Computed values

H at the Σ9 (221)[1-10] symmetric tilt boundary in body-centred cubic Mo, interstitial, 1.12 solute atoms per nm² / r²SCAN + Landauer transport (remark: this method missed its lab check on pure metals' clean boundaries; may not be converged) / specific resistance added to the clean boundary's: 0 fΩ m² / specific resistance: 0.893 fΩ m² / mean electron reflection probability: 51.7 % / Landauer conductance per area: 0.5784 ×10¹⁵ S/m²
Σ3 (112) symmetric tilt grain boundary about the [1-10] axis in CsCl-type RuAl, with Si substituting for Ru, 2.29 solute atoms per nm² / PBEsol + Landauer transport (remark: the same calculation in r2SCAN missed its lab check on pure metals' clean boundaries; may not be converged) / specific resistance added to the clean boundary's: 0.549 fΩ m² / specific resistance: 1.17 fΩ m² / mean electron reflection probability: 61.6 % / Landauer conductance per area: 0.5255 ×10¹⁵ S/m²
Sn at a (10-11)[1-210] STGB in hcp Ru, substituting for Ru, 2.53 solute atoms per nm² / PBEsol + Landauer transport (remark: the same calculation in r2SCAN missed its lab check on pure metals' clean boundaries; may not be converged) / specific resistance added to the clean boundary's: 0.324 fΩ m² / specific resistance: 0.608 fΩ m² / mean electron reflection probability: 49.5 % / Landauer conductance per area: 0.8148 ×10¹⁵ S/m²
interstitial F at the Σ3 (112)[1-10] symmetric tilt grain boundary in fluorite CoSi2, 2.89 solute atoms per nm² / LAK + Landauer transport (remark: the same calculation in r2SCAN missed its lab check on pure metals' clean boundaries; may not be converged) / specific resistance added to the clean boundary's: 1.29 fΩ m² / specific resistance: 3.09 fΩ m² / mean electron reflection probability: 71.4 % / Landauer conductance per area: 0.2309 ×10¹⁵ S/m²
N at the Σ9 (221)[1-10] symmetric tilt grain boundary in fcc Rh, interstitial, 4.62 solute atoms per nm² / PBEsol + Landauer transport (remark: the same calculation in r2SCAN missed its lab check on pure metals' clean boundaries; may not be converged) / specific resistance added to the clean boundary's: 0.144 fΩ m² / specific resistance: 0.552 fΩ m² / mean electron reflection probability: 55.3 % / Landauer conductance per area: 1.003 ×10¹⁵ S/m²
interstitial C at the asymmetric 52.2° grain boundary (3 -4 0)/(2 -11 10) (Σ75) in CsCl-type NiAl, site ranked 2 of 108 from the most stable by a learned potential, 0.81 solute atoms per nm² / LAK + Landauer transport (remark: the same calculation in r2SCAN missed its lab check on pure metals' clean boundaries; may depend on the cell's size; may not be converged) / specific resistance added to the clean boundary's: 0.069 fΩ m² / specific resistance: 0.847 fΩ m² / mean electron reflection probability (incident from the (3 -4 0) grain): 46.3 % / mean electron reflection probability (incident from the (2 -11 10) grain): 46.9 % / Landauer conductance per area: 0.5500 ×10¹⁵ S/m²
O-decorated Σ3(111)/[1-10] coherent twin GB in fcc-Cu, interstitial, 1.51 solute atoms per nm² / PBEsol + Landauer transport (remark: the same calculation in r2SCAN missed its lab check on pure metals' clean boundaries; may not be converged) / specific resistance added to the clean boundary's: 0.172 fΩ m² / specific resistance: 0.201 fΩ m² / mean electron reflection probability: 18.3 % / Landauer conductance per area: 0.9109 ×10¹⁵ S/m²
Mn substituting for Ti at the (011) twin boundary in C54 TiSi₂, 3.53 solute atoms per nm², with a the shortest axis and c the longest / LDA + Landauer transport (remark: the same calculation in r2SCAN missed its lab check on pure metals' clean boundaries; the solute hardly binds there; the solute's site lies off the boundary plane; what a magnetic solute adds depends strongly on the functional; the functionals differ on the solute's moment; may not be converged; its magnetic state is unsure) / specific resistance added to the clean boundary's: 1.36 fΩ m² / specific resistance: 2.16 fΩ m² / mean electron reflection probability: 56.8 % / Landauer conductance per area: 0.2632 ×10¹⁵ S/m²
Si at the Σ11 (113)[1-10] symmetric tilt grain boundary in fcc Al, substituting for Al, 7.56 solute atoms per nm² / PBEsol + Landauer transport (remark: the same calculation in r2SCAN missed its lab check on pure metals' clean boundaries; may not be converged) / specific resistance added to the clean boundary's: 0.045 fΩ m² / specific resistance: 0.335 fΩ m² / mean electron reflection probability: 33.7 % / Landauer conductance per area: 1.006 ×10¹⁵ S/m²
interstitially O-doped (111) twin boundary in MnP-type NiSi, 0.88 solute atoms per nm² / PBEsol + Landauer transport (remark: the same calculation in r2SCAN missed its lab check on pure metals' clean boundaries; may not be converged) / specific resistance added to the clean boundary's: 0.060 fΩ m² / specific resistance: 1.53 fΩ m² / mean electron reflection probability: 48.7 % / Landauer conductance per area: 0.3190 ×10¹⁵ S/m²
Ag segregated to the Σ11 (113)[1-10] symmetric tilt GB in face-centred cubic Ir, substituting for Ir, 1.17 solute atoms per nm² / r²SCAN + Landauer transport (remark: this method missed its lab check on pure metals' clean boundaries; may not be converged) / specific resistance added to the clean boundary's: 0.067 fΩ m² / specific resistance: 0.352 fΩ m² / mean electron reflection probability: 41.7 % / Landauer conductance per area: 1.187 ×10¹⁵ S/m²